First-principles data

At the r²SCAN+rVV10 with independent particles and HSE06's gap, at long wavelengths level, Mo3Se2S4 (Amm2) shows a Δn(ω→0) in the IPA of 0.827 and a long-wavelength refractive index (IPA) of 3.31.
According to r²SCAN+rVV10 with independent particles and r²SCAN+rVV10's gap, at long wavelengths, trigonal SbSeBr (antimony selenide bromide) (#156) has a Δn(ω→0) in the IPA of 0.290 and a long-wavelength refractive index (IPA) of 3.30.
According to r²SCAN with independent particles and HSE06's gap, at long wavelengths, Zn2NBr (Pna21) has a Δn(ω→0) in the IPA of 0.049 and a long-wavelength refractive index (IPA) of 2.13.
According to r²SCAN+rVV10 with independent particles and HSE06's gap, at long wavelengths, tetragonal Ba₂ZnN₂ (#139) has a Δn(ω→0) in the IPA of 0.674 and a long-wavelength refractive index (IPA) of 2.50.